We ran HSE06 ΔSCF on r²SCAN geometries on La on Hf's site next to interstitial Cu in monoclinic HfO2 [P21/c] (charge 0, atom: Cu with 5 O at 1.96 to 2.49 Å and 3 Hf at 2.50 to 2.79 Å, part of the defect) (remark: such values missed their lab check, which had only other elements) and found that its core-level Cu 2p binding-energy shift (relative to Cu on Hf's site at charge -3) is 2.91 eV.

When a Ni dopant on a Ge site (Ni_Ge) in rutile GeO₂ [P4₂/mnm] (charge -1, spin 1/2, about D2h symmetry, nucleus: O with 2 Ge at 1.81 Å and 1 Ni at 2.00 Å, 2.0 Å from the atom with the most spin, mean of 2 alike) is calculated with r²SCAN on HSE06 geometries, the quadrupole coupling eQVzz/h of ¹⁷O is 7.57 MHz and the net spin on the atom (in its Voronoi cell) is 0.071 electrons.

We ran rev-vdW-DF2 on the band of the O-H stretch of hydrogen-bonded OH bonded to two Al and Hf (2 modes per cell) at the reacting site after the step O-H* + HfBr4 → O-HfBr3* + HBr on (0001)-oriented α-Al₂O₃ with a hydroxylated surface (15.3 bridging OH sites/nm²) (A_cell = 1.4 nm²) (remark: not checked against measurements; the product may have lower forms) and found that its infrared intensity (per cell, field normal to the surface) is 13 km/mol.

We ran DFT-HSE06 on a Mo dopant on an Al site (Mo_Al) in wurtzite AlN (charge -1, spin 2, about C1 symmetry, nucleus: N with 3 Al at 1.82 to 1.84 Å and 1 Mo at 2.18 Å, 2.18 Å from the atom with the most spin) (remark: the sign means little, as η is near 1) and found that its quadrupole coupling eQVzz/h of ¹⁴N is 0.32 MHz and its field-gradient asymmetry η is 0.94.

When Al(acac) adsorbed on Al/Ru-terminated RuAl(110) (acac: acetylacetonate) is calculated with rev-vdW-DF2, the shortest bond from adsorbate Al to surface Ru is 2.46 Å, the shortest bond from adsorbate Al to surface Al is 2.87 Å, the longest C-C bond length within the adsorbate is 1.49 Å, the Al-O bond length within the adsorbate is 1.84 Å and the longest C-O bond length within the adsorbate is 1.30 Å.

When perovskite BaTiO₃ with 4 Ba replaced by Na and 4 Ti by Nb in a supercell of 8 formula units (single quasirandom configuration, fully relaxed at zero pressure) is calculated with DFT (LDA) (remark: not checked against measurements), the energy relative to 0.5 perovskite BaTiO3 + 0.5 perovskite NaNbO3 is 118.0 meV per formula unit.

We ran RPBE//rev-vdW-DF2 on the reaction Ti(N(CH3)2)3(Cp)* → Ti(N(CH3)2)2(Cp)* + N(CH3)2* on Si-terminated C54-TiSi2(111) precovered with 4.4 I per nm² (1.82 nm² cell) (remark: the layer rearranges into a higher form than its reference, and a lower one may exist; it binds differently on the clean surface) and found that its energy of the transition state less that on the clean surface, both relative to the gas is 1.52 eV.

We ran rev-vdW-DF2 on the band of the antisymmetric Ta-N stretch of NH bonded to three Ta (mixed with the skeletal bend at NH bonded to three Ta; the higher in wavenumber of 2 such; 7 modes per cell) on θ-TaN(0001), with a full layer of NH in the places of the next N (A_cell = 0.9 nm²) (remark: such values missed their lab check in r2SCAN+rVV10; an idealized termination) and found that its harmonic wavenumber (intensity-weighted mean) is 500 cm-1.

We ran TASK on r²SCAN+rVV10 geometries on the Ag(001)/P4mm-KNbO₃(001)/Ag(001) junction in short circuit (17 cation planes thick, ending in NbO2, fcc Ag strained to fit the film, started as one domain, polarity named as it started) (remark: not checked against measurements; the film split into two opposed domains, so its polarization and field are only means; sensitive to the k-mesh; carriers spilled into the film in r2SCAN+rVV10, so barriers and fields reflect a pinned band edge, not the interface; rough, as the potential in the film isn't linear) and found that its out-of-plane electric field in the film (negative if it opposes the polarization) is 0.2 MV/cm.

When Zn in the symmetric tilt Σ3(112)/[11̄0] GB of fcc Rh (one impurity atom per 0.71 nm²) is calculated with DFT-PBEsol (remark: the same calculation in r2SCAN missed its lab check), the segregation energy from a substitutional site in bulk Rh (negative if bound) (most stable site) is -0.14 eV.

When an O atom (bonded to 3 In and 1 Zn; 3.24 Å from the defect) at an O vacancy (charge +2; the missing O was bonded to 2 In and 1 Zn; nearest metals Zn at 2.3 Å, In at 2.3 Å, In at 2.5 Å, Zn at 3.0 Å and Zn at 3.1 Å) in non-crystalline In-Zn oxide of metal composition In:Zn = 5:1 is calculated with HSE06 on r²SCAN geometries (remark: such values missed their lab check; a learned potential made the glass), the quadrupole coupling C_Q of ¹⁷O is 2.70 MHz.

When the vapor-phase conversion of Pt(CH₃)₂(CO)₂ into PtH(CH₃O)(CH₃)₂(CO)₂ via CH₃OH oxidative addition is calculated with transition-state theory with Eckart tunneling on PW6B95-D3(BJ)//ωB97X-D3(BJ) (remark: the same calculation in ωB97M-V missed its lab check on rates; may be far slower at low pressure), the log10 of the rate constant in cm³ molecule⁻¹ s⁻¹ (100 °C, high-pressure limit) is -54.3, the log10 of the rate constant in cm³ molecule⁻¹ s⁻¹ (200 °C, high-pressure limit) is -46.1, the log10 of the rate constant in cm³ molecule⁻¹ s⁻¹ (300 °C, high-pressure limit) is -40.6 and the log10 of the rate constant in cm³ molecule⁻¹ s⁻¹ (400 °C, high-pressure limit) is -36.7.

We ran DFT-HSE06 on a vacancy of Ge next to a vacancy of Ge in zinc-blende SiGe [F-43m] (an ordered alloy, net spin 0 μB at charge 0 and 1 μB at charge -1) (remark: the same atoms are lower as another defect; the spin is unsure; may be a broken-symmetry spin state; other motions may carry the capture; such barriers missed their lab check, and real ones can be far lower) and found that its Marcus capture barrier (electron capture at charge 0) is 0.42 eV.

We ran DFT-HSE06 on interstitial H (charge 0; as H on metal; nearest metals Zn at 1.7 Å, Zn at 1.8 Å, Ga at 2.6 Å, Ga at 3.3 Å and Zn at 3.3 Å) in underdense amorphous InGaZnO₄ of density 5.53 g/cm³ (remark: not checked against measurements; a learned potential made the glass) and found that its energy relative to the mean of the two neighbouring charge states (positive if this form is never stable, counting only the hydride at -1) is 2.25 eV.

We ran HSE06 on r²SCAN+rVV10 geometries on layered hexagonal (held flat) Al0.75Sc0.25N with Mg on 4.17% of the cation sites and Zr on 4.17% of the cation sites (stress-free, one quasi-random Al32Sc12Zr2Mg2N48 cell) (remark: this method missed its lab check) and found that its calculated band gap (counting any defect levels) is 2.87 eV.

We ran transition-state theory on r²SCAN+rVV10 on the reaction C=C + HBr → C(Br)-CH of one molecule with one C=C bond in hydrogenated a-C containing 36 atom % H (C₉₆H₅₄ supercell) (at a typical 1.32 Å C=C bond, attacked C bonded to 3 C, the other C bonded to 3 C at 116° and 126° to the bond) (remark: not checked against measurements; the glass is a bond-switching model; rough, as the saddle's unstable mode wasn't resolved; no tunnelling or back reaction) and found that its log10 of the prefactor in s⁻¹ (including the zero-point term, 25 °C) is 9.3, its log10 of the prefactor in s⁻¹ (including the zero-point term, 400 °C) is 10.4 and its log10 of the prefactor in s⁻¹ (including the zero-point term, 900 °C) is 10.7.

We ran r²SCAN+rVV10 on charge-compensated Ga-doped tetragonal Hf₀.₂₅Zr₀.₇₅O₂ (P42/nmc) with Ga on 6.25% of cation sites and vacancies on 1.56% of O sites (stress-free, Zr₂₃Hf₇Ga₂O₆₃ SQS supercell, one configuration) (remark: not checked against measurements) and found that its Hill bulk modulus is 188 GPa and its Hill shear modulus is 66 GPa.

We ran r²SCAN on r²SCAN+rVV10 geometries on a surface C atom (bonded to 3 C, and to Hf of the adsorbate; 0.1 Å above the adsorbate-free surface's top heavy atom) beside the adsorbed product of the step C-H* + HfCl4 → C-HfCl3* + HCl on hydrogen-terminated diamond(111) with one H per top C atom (θ = 1.14 nm⁻²) (remark: the product may have lower forms) and found that its Bader charge of C (ground state) is -0.43 e and its Bader charge of C (with the core hole, counting its charge) is -1.13 e.

We ran r²SCAN ΔSCF on a Ga atom (neighbours O at 1.81, 1.82 and 1.86 Å; H at 1.67 Å; nearest metal Zn at 2.85 Å; 1.67 Å from the defect) at an O vacancy holding one H (charge +1; as H on metal; the missing O was bonded to 2 Ga and 1 Zn; nearest metals Ga at 1.8 Å, Ga at 1.9 Å, Zn at 2.2 Å, Ga at 2.9 Å and Zn at 3.4 Å) in amorphous phase of In-Ga-Zn-O with 1:3:2 cation stoichiometry (remark: not checked against measurements; a learned potential made the glass; without the cell's charged background, about 0.2 eV higher per unit of positive charge) and found that its core-level Ga 2p binding-energy shift (relative to its element's mean in the defect-free film) is 0.59 eV.

We ran r²SCAN ΔSCF on r²SCAN+rVV10 geometries on an In atom (in CH3In; bonded to C, and to C and Si of the surface) of reacted InMe3 (split into CH3In (on C and Si), CH3 (on Si) and CH3 (on C)) on clean (112̄0) surface of the 4H polytype of SiC (θ = 0.93 nm⁻²) (remark: its lab check passed, but had no case like this; its calibration, in a metal, may not carry over; other products may be lower) and found that its core-level In 3d5/2 binding energy (from the vacuum level of the adsorbate-free surface, calibrated to one measured line) is 449.50 eV.

We ran binary-encounter-Bethe (BEB) theory on G0W0 levels//ωB97X-D3(BJ) on gaseous BeH2 (name: beryllium dihydride) (remark: not checked against measurements) and found that its total electron-impact ionization cross section at 15 eV is 0.534 Å², its total electron-impact ionization cross section at 20 eV is 1.45 Å², its total electron-impact ionization cross section at 30 eV is 2.45 Å², its total electron-impact ionization cross section at 50 eV is 2.98 Å², its total electron-impact ionization cross section at 70 eV is 2.94 Å² and its total electron-impact ionization cross section at 100 eV is 2.70 Å².

We ran DFT-HSE06 on a Ni dopant on a Si site (Ni_Si) in sinoite (Si₂N₂O) (charge 0, spin 2, about C1 symmetry, nucleus: Ni with 1 O at 1.77 Å and 3 N at 1.84 to 1.90 Å, part of the defect and with the most spin) (remark: transition-metal guests' couplings missed their lab check; the orbital term is left out, and may be large) and found that its axial ⁶¹Ni hyperfine coupling b (A∥ = a + 2b) is 9.01 MHz.

We ran rev-vdW-DF2 on an ordered monolayer of the carboxylic acid C13H26O2 (R-COOH → RCOO* + H*, R = dodecyl, H* on a surface anion) on clean β-Ga₂O₃ (010) surface (grafting density 4.37 molecules/nm², 3 per simulation cell) (remark: this kind of calculation missed its lab check; such changes were mostly too negative) and found that its change in work function on coating (the step in the vacuum level, with no band bending) is -1.72 eV.

We ran DFT-r2SCAN on interstitial H (charge -1; with two electrons trapped on metals) in amorphous In-Ga oxide (In:Ga = 2:1) (remark: not checked against measurements; a learned potential made the glass; without the cell's charged background, about 0.2 eV higher per unit of positive charge; with the core hole its sign may differ; most sites may ionize in a larger cell; some sites aren't minima in HSE06; some sites include a lasting rearrangement of the glass; most sites are probably less stable than at charge +1) and found that its initial-state O 1s binding-energy shift (averaged over the O other than a hydroxyl's within 4 Å of the defect, relative to the same atoms without it, mean over 33 sites) is -0.05 eV, its initial-state O 1s binding-energy shift (averaged over the O other than a hydroxyl's within 4 Å of the defect, relative to the same atoms without it, lowest of 33 sites) is -0.38 eV and its initial-state O 1s binding-energy shift (averaged over the O other than a hydroxyl's within 4 Å of the defect, relative to the same atoms without it, highest of 33 sites) is 0.17 eV.

When a Zn atom (bonded to 4 O; 3.01 Å from the defect) at interstitial H (charge -1; as a hydroxyl; nearest metals Zn at 2.4 Å, In at 2.6 Å, Ga at 2.6 Å, Ga at 2.6 Å and Zn at 2.7 Å) in amorphous phase of In-Ga-Zn-O with 1:3:6 cation stoichiometry is calculated with DFT-r2SCAN (remark: not checked against measurements; a learned potential made the glass; metals trap two of the electrons, and in HSE06 such forms are almost never as stable as charge +1; without the cell's charged background, about 0.2 eV higher per unit of positive charge; with the core hole its sign may differ), the initial-state Zn 1s binding-energy shift (relative to its element's mean in the defect-free film) is -0.03 eV and the initial-state Zn 1s binding-energy shift (relative to the same atom without the defect) is 0.08 eV.

When SiH3SiH2SiH2 adsorbed on Si-terminated tetragonal MoSi2(112) precovered with 3.6 (Cp) per nm² (lateral cell area: 1.65 nm²) is calculated with r²SCAN+rVV10//rev-vdW-DF2 (remark: the same calculation in rev-vdW-DF2 missed its lab check on clean surfaces; the layer rearranges into a higher form than its reference, and a lower one may exist; the search may have missed a lower arrangement of the layer; the clean surface's cell may differ in width), the change in adsorption energy from the clean surface (positive if weaker) is 0.98 eV.

When a complex of a Li dopant on a Mg site and a Li dopant on a Mg site (Li_Mg–Li_Mg) in MgO [Fm3̄m] (charge -1, spin 1/2, about C2v symmetry, nucleus: Mg with 6 O at 2.04 to 2.13 Å, 2.1 Å from the atom with the most spin, mean of 2 alike) is calculated with r²SCAN on HSE06 geometries (remark: HSE06, which gave the structure, may spread the hole too far; the isotropic part lacks core polarization), the isotropic ²⁵Mg hyperfine coupling a is 2.99 MHz and the axial ²⁵Mg hyperfine coupling b (A∥ = a + 2b) is -0.43 MHz.

We ran DFT-r2SCAN on an ordered alloy with zinc at a site fraction x = 1/16 on the ruthenium sublattice of Ru [P6₃/mmc] (Ru₁₅Zn (P6̄m2), uncharged cell, stretched in the [0001] direction with all other strains free to relax) (remark: run without spin, though a magnetic state lies lower at the highest stress) and found that its volume change (at 15% tensile strain) is 8.5 % and its volume change (at 17.5% tensile strain) is 9.9 %.

We ran DFT-HSE06 on an O vacancy near the interface of orthorhombic Hf0.5Zr0.5O2(100) on amorphous Al2O3 (2.8 Å into the orthorhombic Hf0.5Zr0.5O2 from interface 2, at a site bonded to 2 Hf + 2 Zr) (remark: one site in one model) and found that its net spin moment (charge state -2) is 0.00 μB and its shortest distance across the vacancy, Hf-Zr (charge state -2) is 3.13 Å.

When the band of the bend of OH bonded to three La (the higher in wavenumber of 2 such; 6 modes per cell) at the reacting site after the step O-H* + MoO2Cl2 → O-MoO2Cl* + HCl on hydroxylated (0001) face of La₂O₃ in the hexagonal phase with an areal density of 10.0 OH per nm² (A_cell = 1.2 nm²) is calculated with rev-vdW-DF2 (remark: not checked against measurements; one of several forms of this termination; the product may have lower forms), the infrared intensity (per cell, field normal to the surface) is 6.7 km/mol.

When the gas-phase insertion Pt(MeCp)(CH3)3 + GeH2 → Pt(GeH2CH3)(MeCp)(CH3)2 is calculated with transition-state theory with Eckart tunneling on PBE0-D3(BJ)//ωB97X-D3(BJ) (remark: the same calculation in ωB97M-V missed its lab check on rates; part of the path wasn't followed, so the barrier may be higher; overstated, as the saddle lies below the reactants; may be far slower at low pressure), the log10 of the rate constant in cm³ molecule⁻¹ s⁻¹ (100 °C, high-pressure limit) is -10.3, the log10 of the rate constant in cm³ molecule⁻¹ s⁻¹ (200 °C, high-pressure limit) is -11.1, the log10 of the rate constant in cm³ molecule⁻¹ s⁻¹ (300 °C, high-pressure limit) is -11.6 and the log10 of the rate constant in cm³ molecule⁻¹ s⁻¹ (400 °C, high-pressure limit) is -11.9.

We ran r²SCAN-D4//ωB97X-D3(BJ) on the gas-phase ion-pair formation e⁻ + Ir(NMe2)2 → Ir(NMe2)⁻ + NMe2⁺ (rearranged) + e⁻ (remark: not checked against measurements) and found that its thermochemical threshold energy at 0 K is 8.54 eV.